Relaxed structures from a DFT study of interstitial B at the Si core of the basal 30° Shockley partial in SiC (P63mc)

They can include metastable forms and reference structures, such as a clean host or a free molecule. Learned potentials proposed many of the starting structures, and made any amorphous part.

The defect in the dipole's cell (BC448Si448, charge -3), relaxed in r2SCAN:
897
Lattice="19.1785 -20.1684 -0.681 18.2296 20.1684 0.7312 0 0 12.3107" pbc="T T T"
Si 11.865 0.267 0.039
C 19.035 -2.832 0.147
C 24.272 -2.788 0.097
Si 20.797 -2.195 0.113
C 15.389 -0.329 0.077
C 17.274 -17.956 0.2
Si 20.838 -17.331 0.2
C 20.89 -5.349 0.233
Si 19.099 -4.727 0.221
Si 15.485 -2.218 0.186
C 15.555 -15.434 0.292
C 20.891 -15.44 0.256
Si 19.118 -14.812 0.268
C 19.147 -12.913 0.301
C 24.507 -12.923 0.326
Si 15.59 -12.292 0.33
Si 20.931 -12.291 0.301
C 15.594 -10.404 0.326
C 20.934 -10.396 0.306
Si 17.371 -9.774 0.303
Si 22.715 -9.76 0.328
C 17.36 -7.879 0.281
C 22.703 -7.858 0.317
Si 15.581 -7.263 0.295
Si 20.917 -7.241 0.28
C 15.559 -5.376 0.266
Si 13.78 -4.756 0.307
Si 24.464 -4.673 0.267
C 13.738 -2.864 0.271
Si 10.248 -2.316 0.332
C 13.81 -12.905 0.367
C 10.259 -10.394 0.424
C 26.29 -10.4 0.394
Si 12.039 -9.778 0.374
C 12.033 -7.895 0.352
Si 10.254 -7.287 0.413
Si 26.286 -7.19 0.412
C 10.249 -5.415 0.418
C 26.283 -5.26 0.4
Si 28.072 -9.763 0.462
C 28.067 -7.852 0.497
Si 8.48 -4.784 0.493
C 8.487 -2.907 0.532
C 31.698 -5.368 0.622
Si 29.925 -4.703 0.586
Si 8.664 0.252 0.588
C 3.226 -2.846 0.669
C 30.051 -2.835 0.706
Si 5.001 -2.218 0.65
Si 31.803 -2.203 0.735
C 5.077 -0.327 0.746
Si 3.328 0.317 0.778
Si 35.429 0.323 0.85
C 31.897 -0.302 0.861
Si 30.151 0.343 0.925
C 3.429 2.204 0.875
Si 7.05 2.789 0.935
B 27.396 -2.063 0.959
C 8.848 2.117 0.984
C 30.207 2.243 1.032
Si 33.743 2.843 0.969
C 7.093 4.688 1.001
Si 5.305 5.339 0.972
Si 28.475 2.947 1.129
Si 10.695 5.298 1.125
Si 32.021 5.369 1.072
C 10.693 7.213 1.133
Si 7.115 7.863 1.052
C 28.489 4.814 1.157
Si 26.713 5.411 1.227
C 26.711 7.293 1.225
Si 12.474 7.853 1.211
Si 28.491 7.897 1.169
C 12.471 9.75 1.222
Si 24.929 10.397 1.223
C 24.931 12.279 1.219
C 24.989 2.265 1.296
Si 12.518 2.788 1.345
Si 23.22 2.869 1.35
C 12.496 4.685 1.257
C 17.862 4.727 1.35
C 23.179 4.757 1.307
Si 16.074 5.35 1.323
Si 21.403 5.374 1.33
C 16.054 7.245 1.285
C 21.384 7.266 1.303
Si 17.828 7.876 1.303
Si 23.156 7.895 1.278
C 17.822 9.764 1.294
C 23.152 9.775 1.262
Si 14.254 10.388 1.268
Si 19.599 10.4 1.292
C 14.266 12.283 1.292
C 19.609 12.291 1.3
Si 12.485 12.918 1.265
Si 17.833 12.916 1.313
Si 23.161 12.909 1.268
C 17.863 14.802 1.348
C 23.178 14.79 1.3
Si 21.414 15.432 1.34
Si 25.067 0.366 1.384
C 14.336 2.191 1.41
C 19.699 2.219 1.409
Si 17.912 2.838 1.412
Si 16.091 15.439 1.354
C 16.149 17.332 1.418
Si 17.933 17.966 1.428
C 23.331 -0.287 1.493
Si 19.798 0.323 1.515
C 18.011 19.859 1.503
C 18.05 -0.32 1.56
Si 14.446 0.3 1.59
C 19.935 -17.958 1.726
Si 18.17 -17.33 1.746
C 16.386 -2.846 1.725
C 21.709 -2.817 1.681
Si 18.141 -2.208 1.676
Si 23.48 -2.171 1.658
C 12.659 -0.351 1.687
C 18.22 -15.438 1.801
Si 16.451 -14.81 1.831
Si 21.796 -14.817 1.805
C 21.825 -12.914 1.84
Si 18.257 -12.293 1.843
C 18.261 -10.401 1.842
Si 20.04 -9.768 1.84
C 14.693 -7.882 1.843
C 20.028 -7.87 1.821
Si 18.246 -7.253 1.812
C 18.221 -5.364 1.773
C 23.577 -5.327 1.81
Si 16.437 -4.739 1.786
Si 21.777 -4.712 1.767
Si 12.825 -2.233 1.802
C 16.477 -12.913 1.862
Si 12.928 -12.282 1.915
Si 23.611 -12.293 1.861
C 12.929 -10.4 1.905
C 23.612 -10.394 1.874
Si 14.704 -9.775 1.867
Si 25.396 -9.757 1.922
C 25.387 -7.846 1.933
Si 12.913 -7.268 1.879
Si 23.597 -7.225 1.86
C 12.892 -5.381 1.862
Si 11.113 -4.758 1.94
C 11.066 -2.833 1.946
Si 9.367 -9.778 1.971
C 9.363 -7.901 1.958
Si 7.591 -7.277 2.018
C 7.6 -5.402 2.042
Si 27.256 -4.735 1.993
Si 28.992 -7.249 2.056
C 29.029 -5.376 2.089
Si 5.84 -4.75 2.104
Si 7.665 -2.256 2.114
Si 32.602 -4.724 2.186
C 5.878 -2.857 2.163
C 27.507 -2.928 2.186
Si 2.354 -2.205 2.221
C 7.826 -0.367 2.191
C 32.683 -2.83 2.277
Si 29.21 -2.2 2.268
Si 34.46 -2.201 2.294
C 2.426 -0.313 2.296
Si 0.673 0.323 2.323
Si 6.025 0.293 2.274
Si 27.644 0.497 2.319
C 34.537 -0.306 2.382
Si 32.775 0.328 2.42
C 6.128 2.177 2.443
Si 4.345 2.822 2.431
C 29.304 -0.305 2.487
C 32.851 2.219 2.506
C 4.398 4.716 2.494
Si 9.778 2.73 2.613
Si 31.097 2.858 2.57
C 9.792 4.649 2.629
C 31.129 4.75 2.616
Si 8 5.312 2.565
C 8.012 7.224 2.596
C 27.62 2.336 2.695
Si 29.372 5.407 2.687
C 29.38 7.29 2.7
Si 9.795 7.851 2.663
C 9.792 9.755 2.69
Si 25.859 2.907 2.803
C 25.83 4.786 2.785
Si 13.393 5.329 2.798
Si 24.059 5.392 2.831
C 13.377 7.23 2.766
C 18.722 7.255 2.848
C 24.046 7.279 2.813
Si 15.155 7.865 2.813
Si 20.495 7.884 2.842
Si 25.822 7.898 2.77
C 15.149 9.755 2.812
C 20.489 9.769 2.828
C 25.818 9.774 2.754
Si 11.58 10.384 2.756
Si 16.929 10.393 2.832
Si 22.265 10.402 2.806
C 11.591 12.279 2.789
C 16.941 12.287 2.847
C 22.271 12.289 2.809
Si 15.162 12.913 2.841
Si 20.499 12.916 2.84
C 26.056 -0.291 2.943
C 11.605 2.137 2.886
C 22.349 2.232 2.907
Si 15.233 2.825 2.938
Si 20.572 2.849 2.934
C 15.189 4.714 2.862
C 20.525 4.737 2.881
Si 18.744 5.361 2.881
C 15.197 14.801 2.88
C 20.524 14.8 2.874
Si 18.756 15.436 2.897
Si 22.442 0.337 3.017
C 17.031 2.207 2.959
C 18.805 17.328 2.956
C 15.397 -0.334 3.121
C 20.691 -0.308 3.071
Si 17.141 0.312 3.074
C 19.04 -2.833 3.229
C 24.47 -2.803 3.219
Si 20.804 -2.197 3.197
C 17.276 -17.956 3.278
Si 20.839 -17.333 3.276
C 20.892 -15.441 3.334
Si 19.118 -14.812 3.345
C 15.559 -5.377 3.339
C 20.891 -5.353 3.312
Si 19.101 -4.728 3.3
Si 24.491 -4.703 3.346
C 13.738 -2.868 3.327
Si 15.485 -2.222 3.25
Si 26.28 -2.162 3.32
Si 11.786 0.257 3.287
C 15.557 -15.434 3.369
C 13.811 -12.905 3.444
C 19.147 -12.913 3.378
C 24.504 -12.922 3.404
Si 15.591 -12.292 3.406
Si 20.931 -12.291 3.378
C 15.594 -10.405 3.4
C 20.934 -10.397 3.383
Si 12.039 -9.778 3.45
Si 17.371 -9.774 3.38
Si 22.716 -9.763 3.405
C 12.033 -7.895 3.429
C 17.36 -7.88 3.356
C 22.704 -7.86 3.395
Si 15.582 -7.263 3.371
Si 20.917 -7.244 3.358
Si 13.78 -4.759 3.379
C 10.259 -10.393 3.502
C 26.29 -10.403 3.472
Si 28.076 -9.773 3.542
Si 10.254 -7.288 3.481
Si 26.287 -7.232 3.495
C 10.248 -5.418 3.487
C 26.286 -5.343 3.478
C 28.075 -7.868 3.574
Si 8.476 -4.791 3.581
C 8.474 -2.918 3.642
Si 10.226 -2.314 3.593
C 31.703 -5.363 3.704
Si 29.933 -4.705 3.67
C 3.226 -2.845 3.742
Si 5.002 -2.218 3.72
C 30.059 -2.818 3.815
Si 31.817 -2.192 3.841
C 5.085 -0.326 3.79
Si 3.332 0.317 3.836
Si 8.591 0.266 3.836
Si 35.433 0.324 3.93
C 31.887 -0.293 3.961
Si 30.124 0.353 4.024
C 3.431 2.203 3.95
Si 7.035 2.806 4.022
Si 33.745 2.844 4.048
Si 5.301 5.342 4.049
C 8.813 2.141 4.081
C 30.213 2.242 4.116
C 7.085 4.698 4.08
Si 32.023 5.37 4.149
Si 7.114 7.861 4.13
C 10.216 -0.506 4.154
Si 28.477 2.912 4.216
C 28.487 4.794 4.236
Si 10.697 5.299 4.2
C 10.694 7.213 4.211
Si 28.492 7.9 4.246
C 12.502 4.69 4.328
Si 26.717 5.408 4.305
C 26.713 7.291 4.302
Si 12.475 7.851 4.292
C 12.472 9.747 4.305
C 23.152 9.775 4.339
Si 14.255 10.387 4.347
Si 24.929 10.398 4.3
C 24.932 12.28 4.296
Si 12.487 12.917 4.342
Si 23.162 12.909 4.343
C 24.998 2.25 4.362
Si 12.531 2.797 4.416
Si 23.226 2.861 4.422
C 17.861 4.726 4.427
C 23.182 4.751 4.384
Si 16.073 5.348 4.401
Si 21.406 5.371 4.407
C 16.053 7.244 4.363
C 21.386 7.264 4.381
Si 17.828 7.875 4.381
Si 23.157 7.894 4.354
C 17.822 9.763 4.372
Si 19.6 10.399 4.369
C 14.267 12.284 4.371
C 19.609 12.29 4.379
Si 17.834 12.915 4.392
C 17.865 14.801 4.428
C 23.178 14.791 4.373
Si 16.095 15.438 4.435
Si 21.414 15.432 4.415
Si 25.121 0.351 4.457
C 14.351 2.192 4.482
C 19.695 2.217 4.486
Si 17.908 2.836 4.49
C 16.158 17.331 4.506
Si 17.937 17.966 4.51
C 18.032 -0.319 4.638
C 23.361 -0.294 4.552
Si 19.788 0.322 4.591
C 18.014 19.859 4.584
C 21.735 -2.821 4.747
Si 23.516 -2.181 4.728
C 12.842 -0.368 4.742
Si 14.529 0.298 4.651
C 19.939 -17.959 4.804
Si 18.172 -17.33 4.825
C 18.217 -5.365 4.849
Si 21.785 -4.718 4.84
C 16.375 -2.843 4.802
Si 18.133 -2.208 4.751
C 18.22 -15.439 4.879
Si 16.451 -14.81 4.909
Si 21.792 -14.814 4.884
C 16.476 -12.912 4.94
C 21.822 -12.913 4.918
Si 18.257 -12.293 4.92
Si 23.609 -12.296 4.94
C 18.26 -10.402 4.919
Si 14.709 -9.78 4.944
Si 20.039 -9.769 4.918
C 14.704 -7.895 4.92
C 20.027 -7.872 4.898
Si 18.244 -7.254 4.889
Si 23.599 -7.233 4.939
C 12.925 -5.42 4.939
C 23.583 -5.337 4.887
Si 16.432 -4.738 4.864
Si 12.869 -2.26 4.875
Si 12.929 -12.279 4.992
C 12.93 -10.398 4.983
C 23.61 -10.397 4.953
Si 9.369 -9.774 5.049
Si 25.394 -9.765 5.004
C 9.366 -7.893 5.036
C 25.385 -7.861 5.016
Si 12.93 -7.288 4.957
Si 11.152 -4.838 5.013
Si 27.2 -4.664 5.012
C 11.164 -3.009 5.015
C 27.216 -2.74 4.954
Si 7.59 -7.278 5.097
Si 28.971 -7.226 5.131
C 7.592 -5.407 5.123
C 28.987 -5.325 5.161
Si 5.831 -4.755 5.183
C 5.846 -2.87 5.242
Si 7.602 -2.248 5.196
Si 32.602 -4.723 5.268
Si 2.362 -2.205 5.3
Si 29.058 -2.155 5.278
C 7.615 -0.358 5.291
C 32.686 -2.831 5.364
Si 34.463 -2.199 5.378
C 2.445 -0.313 5.373
Si 0.681 0.322 5.401
Si 5.929 0.308 5.366
C 29.179 -0.264 5.535
C 34.543 -0.305 5.46
Si 32.787 0.333 5.494
C 6.104 2.19 5.524
Si 4.335 2.833 5.511
C 32.855 2.222 5.585
Si 31.101 2.862 5.647
C 4.392 4.723 5.572
Si 8.002 5.311 5.642
Si 9.796 2.744 5.682
C 9.798 4.656 5.706
C 31.131 4.753 5.693
C 8.013 7.224 5.675
Si 9.796 7.849 5.742
C 27.592 2.368 5.77
Si 29.376 5.412 5.757
C 13.376 7.228 5.846
C 29.381 7.293 5.774
Si 25.822 7.902 5.845
C 9.792 9.753 5.771
C 25.818 9.778 5.83
Si 11.573 10.392 5.834
C 10.242 -0.515 5.893
C 11.636 2.155 5.945
Si 25.838 2.922 5.874
C 15.186 4.713 5.942
C 25.822 4.796 5.861
Si 13.39 5.326 5.88
Si 24.054 5.398 5.908
C 18.722 7.255 5.925
C 24.044 7.284 5.891
Si 15.154 7.865 5.892
Si 20.495 7.884 5.919
C 15.148 9.756 5.891
C 20.489 9.77 5.905
Si 16.929 10.394 5.91
Si 22.265 10.403 5.883
C 11.577 12.297 5.865
C 16.94 12.288 5.926
C 22.272 12.291 5.886
Si 15.161 12.915 5.92
Si 20.5 12.916 5.918
C 25.948 -0.285 6.015
C 17.026 2.208 6.04
C 22.352 2.23 5.979
Si 15.228 2.824 6.018
Si 20.572 2.848 6.008
C 20.525 4.737 5.957
Si 18.744 5.361 5.958
C 15.196 14.803 5.96
C 20.525 14.801 5.952
Si 18.758 15.437 5.976
C 18.81 17.33 6.038
C 20.695 -0.31 6.138
Si 22.449 0.334 6.077
Si 27.596 0.547 6.136
C 15.386 -0.33 6.23
Si 11.864 0.267 6.194
Si 17.133 0.313 6.169
C 19.042 -2.833 6.297
C 24.428 -2.799 6.317
Si 15.482 -2.218 6.338
Si 20.808 -2.199 6.263
C 17.275 -17.955 6.357
Si 20.838 -17.332 6.356
C 15.556 -15.433 6.448
C 20.891 -15.44 6.412
Si 19.118 -14.812 6.423
C 17.36 -7.88 6.435
Si 15.581 -7.263 6.449
Si 20.916 -7.245 6.435
C 15.558 -5.377 6.419
C 20.891 -5.354 6.385
Si 19.1 -4.729 6.373
Si 24.474 -4.696 6.428
C 13.735 -2.864 6.424
Si 26.215 -2.136 6.366
C 13.811 -12.903 6.522
C 19.146 -12.913 6.456
C 24.507 -12.925 6.481
Si 15.59 -12.292 6.486
Si 20.93 -12.292 6.457
C 15.594 -10.404 6.481
C 20.933 -10.398 6.461
Si 12.039 -9.777 6.529
Si 17.37 -9.774 6.458
Si 22.714 -9.764 6.483
C 12.033 -7.894 6.508
C 22.702 -7.862 6.473
C 26.279 -5.304 6.534
Si 13.778 -4.757 6.461
Si 10.248 -2.316 6.488
C 10.26 -10.392 6.579
C 26.291 -10.404 6.551
Si 28.073 -9.765 6.619
Si 10.254 -7.287 6.569
Si 26.285 -7.213 6.563
C 10.249 -5.415 6.573
Si 8.48 -4.784 6.648
C 28.069 -7.854 6.65
Si 29.901 -4.691 6.738
C 8.487 -2.907 6.687
Si 8.664 0.252 6.743
C 31.681 -5.349 6.779
C 3.227 -2.846 6.826
C 29.95 -2.798 6.829
Si 5.002 -2.218 6.806
Si 31.766 -2.191 6.89
C 5.078 -0.327 6.902
Si 3.329 0.317 6.934
C 31.888 -0.296 7.016
Si 35.431 0.325 7.009
C 3.429 2.204 7.031
Si 30.147 0.343 7.086
C 8.848 2.117 7.14
Si 7.05 2.789 7.091
Si 33.745 2.844 7.127
Si 5.305 5.338 7.127
C 30.204 2.244 7.185
C 7.093 4.688 7.157
Si 32.022 5.372 7.227
Si 7.115 7.861 7.208
Si 28.481 2.968 7.292
C 28.491 4.827 7.311
Si 10.695 5.298 7.281
C 10.693 7.213 7.291
Si 28.493 7.901 7.323
C 24.987 2.261 7.439
C 12.496 4.685 7.413
Si 26.714 5.422 7.379
C 16.053 7.246 7.441
C 26.712 7.3 7.377
Si 12.473 7.855 7.369
Si 23.156 7.897 7.432
C 12.468 9.754 7.382
C 17.821 9.765 7.45
C 23.152 9.777 7.416
Si 14.251 10.392 7.424
Si 19.599 10.4 7.446
Si 24.929 10.398 7.378
C 14.258 12.291 7.448
C 24.931 12.279 7.375
Si 12.476 12.928 7.42
Si 23.162 12.909 7.423
Si 25.06 0.359 7.546
Si 12.518 2.787 7.501
Si 23.215 2.869 7.499
C 17.861 4.728 7.504
C 23.178 4.757 7.461
Si 16.073 5.35 7.478
Si 21.402 5.374 7.485
C 21.384 7.266 7.459
Si 17.828 7.877 7.458
C 19.608 12.291 7.456
Si 17.832 12.917 7.47
C 17.862 14.803 7.506
C 23.179 14.79 7.456
Si 16.091 15.44 7.514
Si 21.415 15.432 7.496
C 23.322 -0.291 7.642
C 14.335 2.191 7.565
C 19.693 2.219 7.559
Si 17.909 2.839 7.565
C 16.152 17.333 7.588
Si 17.935 17.967 7.59
C 18.043 -0.321 7.709
Si 14.445 0.299 7.745
Si 19.788 0.323 7.66
C 18.013 19.86 7.661
C 21.706 -2.821 7.824
Si 18.133 -2.21 7.822
Si 23.477 -2.178 7.807
C 12.659 -0.352 7.842
C 19.936 -17.958 7.882
Si 18.17 -17.329 7.903
C 18.219 -5.366 7.925
Si 16.436 -4.74 7.939
Si 21.774 -4.717 7.917
C 16.381 -2.847 7.875
C 18.22 -15.438 7.957
Si 16.451 -14.81 7.987
Si 21.796 -14.817 7.96
C 16.476 -12.913 8.018
C 21.824 -12.915 7.995
Si 18.257 -12.293 7.998
Si 23.611 -12.294 8.017
C 18.261 -10.401 7.997
C 23.611 -10.395 8.03
Si 14.704 -9.774 8.022
Si 20.04 -9.769 7.995
C 14.694 -7.882 7.998
C 20.027 -7.872 7.976
Si 12.913 -7.268 8.035
Si 18.245 -7.255 7.966
Si 23.595 -7.23 8.016
C 12.892 -5.381 8.017
C 23.572 -5.335 7.965
C 27.196 -2.714 7.968
Si 12.824 -2.233 7.957
Si 12.928 -12.28 8.071
C 12.929 -10.399 8.061
Si 9.367 -9.777 8.127
Si 25.394 -9.759 8.079
C 9.364 -7.9 8.113
C 25.384 -7.85 8.086
Si 11.112 -4.758 8.095
Si 27.187 -4.646 8.079
C 11.065 -2.833 8.102
Si 7.591 -7.277 8.174
Si 28.965 -7.211 8.211
C 7.6 -5.402 8.198
C 28.974 -5.31 8.239
Si 5.841 -4.749 8.26
Si 32.581 -4.715 8.346
C 5.879 -2.857 8.319
Si 7.665 -2.256 8.27
C 7.827 -0.367 8.347
C 32.632 -2.822 8.431
Si 2.356 -2.205 8.377
Si 29.052 -2.155 8.382
Si 6.025 0.293 8.43
Si 34.434 -2.198 8.45
C 2.426 -0.313 8.452
C 34.53 -0.305 8.536
Si 0.673 0.323 8.479
Si 27.624 0.552 8.495
C 29.268 -0.281 8.63
Si 32.769 0.329 8.579
C 6.128 2.177 8.598
Si 4.345 2.822 8.587
C 4.398 4.716 8.649
C 32.848 2.22 8.661
Si 31.095 2.864 8.725
Si 8 5.312 8.721
Si 9.779 2.73 8.769
C 9.792 4.649 8.785
C 31.129 4.755 8.769
Si 29.372 5.412 8.846
C 8.012 7.225 8.753
Si 9.794 7.853 8.82
C 9.79 9.759 8.847
C 27.608 2.374 8.85
Si 25.845 2.941 8.943
C 25.827 4.809 8.931
C 13.377 7.232 8.922
C 29.379 7.294 8.856
Si 25.821 7.902 8.925
C 25.818 9.777 8.909
Si 11.571 10.399 8.912
C 11.571 12.305 8.943
C 11.605 2.137 9.041
C 15.188 4.714 9.017
C 20.519 4.741 9.035
Si 13.392 5.33 8.954
Si 18.74 5.363 9.036
Si 24.053 5.403 8.984
C 18.72 7.257 9.003
C 24.043 7.287 8.968
Si 15.154 7.868 8.969
Si 20.493 7.887 8.996
C 15.147 9.76 8.968
C 20.488 9.772 8.983
Si 16.927 10.396 8.987
Si 22.265 10.403 8.961
C 16.935 12.291 9.003
C 22.272 12.29 8.964
Si 15.154 12.92 8.998
Si 20.5 12.916 8.995
C 15.183 14.809 9.036
C 20.524 14.8 9.03
C 26.015 -0.232 9.093
C 17.031 2.208 9.114
C 22.336 2.24 9.053
Si 15.232 2.825 9.093
Si 20.563 2.853 9.084
Si 18.757 15.437 9.053
C 18.808 17.329 9.114
C 20.667 -0.308 9.213
Si 17.14 0.312 9.227
Si 22.409 0.345 9.154
Si 20.775 -2.197 9.332
C 15.396 -0.334 9.275
C 17.274 -17.956 9.433
Si 20.84 -17.332 9.432
C 19.02 -2.835 9.372
C 24.401 -2.781 9.375
Si 15.484 -2.222 9.404
Si 26.196 -2.109 9.391
Si 11.787 0.257 9.443
C 15.556 -15.433 9.524
C 20.892 -15.44 9.489
Si 19.118 -14.812 9.501
C 19.147 -12.913 9.534
Si 20.931 -12.291 9.534
C 20.933 -10.397 9.539
Si 17.371 -9.774 9.536
C 17.36 -7.88 9.512
Si 15.582 -7.263 9.527
Si 20.915 -7.245 9.512
C 15.56 -5.377 9.495
C 20.886 -5.355 9.463
Si 13.78 -4.759 9.534
Si 19.095 -4.729 9.452
Si 24.468 -4.685 9.501
C 13.738 -2.868 9.482
C 13.811 -12.904 9.6
C 24.505 -12.92 9.559
Si 15.59 -12.292 9.562
C 15.594 -10.404 9.556
C 26.29 -10.398 9.628
Si 12.039 -9.778 9.606
Si 22.715 -9.762 9.561
C 12.034 -7.894 9.585
C 22.702 -7.861 9.551
Si 10.254 -7.288 9.637
Si 26.281 -7.204 9.635
C 10.248 -5.418 9.643
C 26.268 -5.302 9.601
C 10.259 -10.392 9.658
Si 28.072 -9.759 9.696
C 28.065 -7.848 9.728
Si 8.477 -4.791 9.737
Si 10.227 -2.314 9.749
Si 29.884 -4.663 9.83
C 8.475 -2.918 9.798
C 31.67 -5.344 9.859
C 3.228 -2.845 9.897
Si 5.003 -2.218 9.875
C 5.086 -0.326 9.945
C 29.898 -2.784 9.956
Si 31.718 -2.187 9.984
Si 3.332 0.317 9.992
Si 8.591 0.266 9.991
C 31.869 -0.291 10.107
Si 35.429 0.324 10.084
C 3.432 2.204 10.106
Si 30.115 0.362 10.174
C 8.813 2.141 10.237
Si 7.035 2.806 10.178
Si 33.742 2.844 10.203
C 7.085 4.699 10.236
Si 5.302 5.343 10.205
C 10.216 -0.506 10.31
C 30.207 2.253 10.26
Si 32.022 5.37 10.305
Si 7.114 7.864 10.286
Si 28.469 2.915 10.384
C 28.483 4.799 10.393
Si 10.697 5.3 10.355
C 10.693 7.215 10.366
Si 12.473 7.856 10.446
Si 28.491 7.901 10.403
Si 25.035 0.462 10.542
C 24.965 2.327 10.486
C 12.502 4.69 10.483
C 23.168 4.774 10.537
Si 26.714 5.413 10.462
C 16.053 7.245 10.518
C 21.381 7.272 10.536
C 26.711 7.295 10.458
Si 17.827 7.877 10.536
Si 23.155 7.898 10.51
C 12.467 9.756 10.459
C 17.821 9.765 10.527
C 23.152 9.777 10.495
Si 14.25 10.394 10.502
Si 19.599 10.4 10.524
Si 24.93 10.399 10.456
C 14.254 12.293 10.526
C 19.608 12.292 10.533
C 24.932 12.28 10.451
Si 12.47 12.934 10.499
Si 17.832 12.917 10.546
Si 23.162 12.909 10.498
C 23.179 14.791 10.529
C 14.352 2.192 10.638
C 19.694 2.219 10.642
Si 12.532 2.797 10.571
Si 17.908 2.837 10.645
Si 23.202 2.893 10.568
C 17.86 4.727 10.583
Si 16.072 5.349 10.556
Si 21.396 5.382 10.562
C 17.861 14.803 10.582
Si 16.089 15.44 10.588
Si 21.415 15.432 10.571
C 23.308 -0.271 10.681
Si 19.783 0.323 10.746
C 16.147 17.333 10.652
Si 17.932 17.967 10.662
C 18.011 19.859 10.738
Si 23.411 -2.164 10.842
C 18.029 -0.319 10.794
Si 14.531 0.298 10.807
C 21.666 -2.819 10.881
Si 18.13 -2.208 10.905
C 12.844 -0.368 10.898
C 19.938 -17.959 10.958
Si 18.171 -17.33 10.98
C 18.22 -15.439 11.034
Si 21.793 -14.812 11.039
Si 18.244 -7.253 11.045
C 18.217 -5.363 11.005
C 23.573 -5.332 11.04
Si 16.432 -4.738 11.019
Si 21.771 -4.713 10.992
C 16.373 -2.843 10.958
C 27.095 -2.736 10.956
Si 12.87 -2.26 11.031
Si 16.45 -14.81 11.064
C 16.476 -12.912 11.095
C 21.824 -12.911 11.073
Si 12.928 -12.28 11.148
Si 18.257 -12.293 11.076
Si 23.611 -12.292 11.095
C 12.93 -10.399 11.139
C 18.261 -10.401 11.075
C 23.613 -10.391 11.108
Si 14.709 -9.78 11.1
Si 20.04 -9.768 11.074
C 14.704 -7.895 11.076
C 20.027 -7.87 11.055
Si 12.93 -7.288 11.112
Si 23.595 -7.224 11.092
C 12.926 -5.42 11.095
Si 9.368 -9.774 11.205
Si 25.396 -9.751 11.158
C 9.366 -7.893 11.192
C 25.388 -7.836 11.168
Si 11.153 -4.838 11.169
Si 27.16 -4.625 11.152
C 11.166 -3.009 11.171
Si 7.59 -7.279 11.253
Si 28.96 -7.205 11.29
C 7.592 -5.407 11.278
C 28.961 -5.302 11.323
Si 5.831 -4.755 11.338
Si 32.592 -4.722 11.416
C 5.847 -2.871 11.398
Si 7.603 -2.248 11.352
C 7.615 -0.358 11.446
C 32.661 -2.83 11.488
Si 2.361 -2.205 11.453
Si 34.446 -2.2 11.516
C 2.443 -0.313 11.528
Si 5.929 0.308 11.521
Si 28.914 -2.073 11.633
C 34.537 -0.306 11.61
Si 0.68 0.322 11.555
Si 32.779 0.329 11.645
C 29.199 -0.213 11.676
C 6.104 2.19 11.679
C 32.851 2.22 11.737
Si 4.335 2.833 11.666
C 4.392 4.723 11.727
Si 9.796 2.744 11.837
Si 31.097 2.859 11.798
C 31.128 4.752 11.848
Si 8.002 5.312 11.797
C 8.012 7.226 11.83
C 27.583 2.345 11.925
C 9.798 4.656 11.861
Si 29.372 5.41 11.915
C 29.38 7.292 11.931
Si 9.795 7.853 11.897
C 9.789 9.759 11.924
C 10.242 -0.515 12.049
C 25.828 -0.118 12.047
Si 25.837 2.919 12.025
C 25.819 4.796 12.016
Si 13.39 5.327 12.034
C 13.376 7.229 11.999
C 24.043 7.286 12.046
Si 15.154 7.865 12.046
Si 25.821 7.901 12.003
C 15.148 9.757 12.043
C 25.818 9.778 11.987
Si 11.569 10.399 11.989
Si 22.265 10.403 12.039
C 11.568 12.305 12.022
C 22.272 12.291 12.042
C 11.636 2.155 12.1
C 22.352 2.241 12.136
C 15.187 4.713 12.098
C 20.523 4.74 12.113
Si 18.743 5.362 12.114
Si 24.051 5.4 12.063
C 18.721 7.256 12.08
Si 20.494 7.887 12.075
C 20.489 9.772 12.061
Si 16.928 10.395 12.064
C 16.938 12.289 12.079
Si 15.159 12.917 12.074
Si 20.5 12.916 12.073
C 15.191 14.804 12.111
C 20.525 14.801 12.106
Si 18.757 15.438 12.129
Si 25.9 -1.947 12.196
Si 22.442 0.345 12.232
C 17.029 2.208 12.197
Si 15.23 2.824 12.174
Si 20.572 2.851 12.165
C 18.808 17.33 12.189
C 20.692 -0.306 12.297
Si 17.137 0.313 12.328
Si 27.571 0.484 12.295
